First-principles data

We ran r2SCAN on the (100) surface of Co2N [Pnnm] (10.6 Å film) (remark: doubtful: the average over energy may be far from the value at the Fermi level itself, and can even change the other way) and found that its density of electronic states g(E) within roughly 0.2 eV on either side of the Fermi level is 0.850 states/eV per atom. We ran r2SCAN+SOC on Ta4AuC2As [P-6m2] and found that its density of electronic states g(E) within roughly 0.2 eV on either side of the Fermi level is 0.306 states/eV per atom.